{"compound": "amorphous Ga-Zn oxide (Ga:Zn = 1:1)", "system": "Zn atom (neighbours O at 1.89, 1.98, 1.99 and 2.20 Å; nearest metal Ga at 2.82 Å; 2.29 Å from the defect) at an O vacancy (charge +2; the missing O was bonded to 2 Ga and 1 Zn; nearest metals Ga at 1.7 Å, Ga at 2.0 Å, Zn at 2.3 Å, Ga at 2.6 Å and Ga at 2.7 Å)", "method": "HSE06 ΔSCF on r²SCAN geometries", "remark": "not checked against measurements; a learned potential made the glass; without the cell's charged background, about 0.2 eV higher per unit of positive charge", "core-level Zn 2p binding-energy shift (relative to its element's mean in the defect-free film) [eV]": 0.99}
{"compound": "amorphous InZnO_x (In/Zn = 1/2)", "system": "Zn atom (neighbours O at 1.99, 2.08, 2.11 and 2.20 Å; H at 1.62 Å; nearest metal Zn at 3.05 Å; 1.62 Å from the defect) at an O vacancy holding two H (charge 0; as two H on metals; the missing O was bonded to 1 In and 3 Zn; nearest metals Zn at 1.8 Å, In at 1.8 Å, Zn at 2.2 Å, Zn at 2.7 Å and In at 3.2 Å)", "method": "r²SCAN ΔSCF", "remark": "not checked against measurements; a learned potential made the glass", "core-level Zn 2p binding-energy shift (relative to its element's mean in the defect-free film) [eV]": 0.00}
{"compound": "amorphous oxide with a metal composition of In:Ga:Zn = 1:2:1", "system": "Zn atom (with a share of the trapped electrons; neighbours O at 1.91, 2.16 and 2.23 Å; nearest metal Ga at 2.35 Å; 2.37 Å from the defect) at interstitial H (charge -1; as a hydroxyl; nearest metals Ga at 2.2 Å, Zn at 2.4 Å, Zn at 2.5 Å, Ga at 2.5 Å and Zn at 2.6 Å)", "method": "HSE06 ΔSCF on r²SCAN geometries", "remark": "not checked against measurements; a learned potential made the glass; metals trap two of the electrons, and in HSE06 such forms are almost never as stable as charge +1; includes a lasting rearrangement of the glass; without the cell's charged background, about 0.2 eV higher per unit of positive charge", "core-level Zn 2p binding-energy shift (relative to its element's mean in the defect-free film) [eV]": -0.43}